DFT results

ωB97X-D3(BJ) run on transition state of the gas-phase ligand exchange Si(CH3)3(N(CH3)2) + Zn(C2H5)2 → Si(CH2CH3)(CH3)2(N(CH3)2) + Zn(C2H5)(CH3), singlet path finished: Si···C separation in the bond undergoing cleavage = 2.05 Å, Mayer bond order (MBO) of the Si–C bond being broken = 0.88, Zn···C separation in the bond undergoing cleavage = 2.36 Å, Mayer bond order (MBO) of the Zn–C bond being broken = 0.24, Si···C separation in the nascent bond = 2.09 Å, Mayer bond order (MBO) of the Si–C bond being formed = 0.81
B3LYP-D4/C-PCM run on third transition state in the aqueous cleavage of the Si-C bond of SiF3-CH3 (a cluster model of a low-k organosilicate) by HF2⁻, 4 further explicit waters, etchant at 1 mol/L, associative path; at this point: Si-C breaks and 3 H transfers finished: Si–C(leaving group) distance = 2.196 Å, absolute value of the imaginary frequency = 1297 1/cm
ωB97X-D3(BJ) run on transition state for the gas-phase silylation reaction Pt(CH₂CHCH₂)₂ + Si₂H₆ → Pt(CH₂CHCH₂)(SiH₃) + SiH₃CH₂CHCH₂, singlet path, step 1 of 2 finished: Si-C bond distance (bond that forms during the reaction) = 3.34 Å, Mayer bond order of the Si–C bond formed in the reaction = 0.00
B3LYP-D4/C-PCM run on intermediate in the aqueous cleavage of the Si-C bond of Si(OH)3-CH2SiH3 (a cluster model of SiC or SiCO) by acid hydrolysis with H3O⁺, 4 further explicit waters, etchant at 1 mol/L, direct path with no adduct; at this point: with the bond whole finished: Si–C(leaving group) distance = 2.143 Å
B3LYP-D4/C-PCM run on first transition state in the aqueous cleavage of the Si-C bond of SiF3-CH(SiH3)2 (a cluster model of SiC or SiCO) by HF2⁻, 3 further explicit waters, etchant at 1 mol/L, associative path; at this point: Si-F forms finished: Si–C(leaving group) distance = 1.829 Å, absolute value of the imaginary frequency = 128 1/cm, interatomic distance r(Si-F) for the developing bond = 2.389 Å, forming bond–leaving group bond angle = 84 degrees
ωB97X-D3(BJ) run on the reactant complex of the gas-phase reaction Ru(C2H5)Cp(CO)2 + Si(OH)(OSiH3)3 → RuCp(OH)(CO)2 + Si(OSiH3)3(CH2CH3), singlet; second reactant: a molecular model of a lone silanol; surface modeled: silica finished: Si-C bond distance (bond that forms during the reaction) = 4.09 Å, Mayer bond order of the Si–C bond formed in the reaction = 0.00
B3LYP-D4/C-PCM run on second intermediate in the aqueous cleavage of the Si-C bond of Si(OH)3-C(SiH3)3 (a cluster model of SiC or SiCO) by HF, 3 further explicit waters, etchant at 1 mol/L, associative path; at this point: with the bond broken and a new group on the center finished: Si–C(leaving group) distance = 4.751 Å, d(Si–F) of the new bond = 1.608 Å, ∠(new bond, bond to LG) = 152 degrees
B3LYP-D4/C-PCM run on intermediate in the aqueous cleavage of the Si-C bond of Si(OH)3-CH2SiH3 (a cluster model of SiC or SiCO) by HF2⁻, 1 further explicit water, etchant at 1 mol/L, associative path; at this point: adduct finished: Si–C(leaving group) distance = 1.877 Å, d(Si–F) of the new bond = 1.831 Å, ∠(new bond, bond to LG) = 89 degrees